Formula; Symmetry; Case; Method; Volume [Å³/atom]
sodium gold zirconium telluride NaAu₃ZrTe₄; P4̄2m, no. 111; -1.2% (100) biaxial strain; r2SCAN+SOC; 30